First-principles data

Compound & Method & Remark & Formation energy E$_{f}$ with respect to solid tantalum and gaseous CH$_{4}$ and H$_{2}$ [eV] \\
\hline
TaCp adsorbed on Al-terminated Al3Ta(110) & RPBE//rev-vdW-DF2 & the same calculation in rev-vdW-DF2 missed its lab check & 6.01 \\